{"compound": "Na2Ca2AsP", "space_group": "P-4m2", "method": "PET-OMat-S (machine-learned potential)", "atomic volume [Å^3/atom]": 27.0}
{"compound": "In₄GaAlP₆ (indium gallium aluminum phosphide)", "space_group": "P3m1", "method": "MN15", "theoretical E_g^dir [eV]": 2.954}
{"compound": "Li₂LaBiS₄ (lithium lanthanum bismuth sulfide)", "space_group": "P2/m", "method": "DD-r²SCANH", "theoretical band gap E_g [eV]": 2.76}
{"compound": "intermetallic Y₆Pd₂LiHg₃", "space_group": "I4mm", "method": "DFT-HSE06", "average DOS within approximately ±0.4 eV of the Fermi level [states/eV per atom]": 0.527}
{"compound": "Sr₂PbGe₃Sb₃As", "space_group": "Cm", "method": "DFT-HSE06", "remark": "doubtful: it includes the strain energy of another functional's geometry", "Sr₂Ge₄Sb₃As–Sr₂Pb₄Sb₃As mixing energy (Cm endmembers as reference) [meV atom⁻¹]": 24.79}
{"compound": "In₆WO₁₂ (indium tungsten oxide)", "space_group": "R3̄", "system": "under uniaxial strain of -3.6% in the [0001] direction, other dimensions fixed", "method": "DFT (LDA)", "theoretical band gap E_g [eV]": 2.32}
{"compound": "SrCuFeB2", "space_group": "I-4m2", "method": "DFT-HSE06", "theoretical band gap E_g [eV]": 0.00}
{"compound": "intermetallic Ti₅Mo", "space_group": "P4/mmm", "method": "vdW-DF2", "average DOS within approximately ±0.2 eV of the Fermi level [states/eV per atom]": 2.177}
{"compound": "Lu₄O (lutetium oxide)", "space_group": "Pm3̄m", "method": "DFT-PBEsol", "remark": "without LO-TO splitting", "highest-frequency Γ mode without LO–TO splitting [cm⁻¹]": 294}
{"compound": "H₄PbNCl₃", "space_group": "R3", "method": "DFT-PBEsol", "theoretical band gap E_g [eV]": 2.60}
{"compound": "Tc₂As₃P₅", "space_group": "P1", "method": "DFT-r2SCAN", "theoretical E_g^dir [eV]": 0.521}
{"compound": "CsKMg2Sb2", "space_group": "P4mm", "method": "vdW-DF2", "theoretical band gap E_g [eV]": 0.75}
{"compound": "Zr₃WSi₂ (zirconium tungsten silicide)", "space_group": "Fmm2", "method": "DFT-r2SCAN", "average DOS within approximately ±0.2 eV of the Fermi level [states/eV per atom]": 0.564, "isotropically averaged Drude plasma energy [eV]": 3.703, "bulk resistivity × MFP, directional mean [10⁻¹⁶ Ω m²]": 15.32}
{"compound": "Al2B4N3P3", "space_group": "C222", "system": "+3% uniaxial strain along [100]", "method": "MN12-SX", "theoretical band gap E_g [eV]": 1.05}
{"compound": "intermetallic Mo₂RhAg", "space_group": "Pmmm", "method": "PET-OMat-S (machine-learned potential)", "E_f [eV atom⁻¹]": 0.21}
{"compound": "aluminum niobate", "space_group": "P2/c", "method": "DFT-HSE06", "atomic volume [Å^3/atom]": 10.0}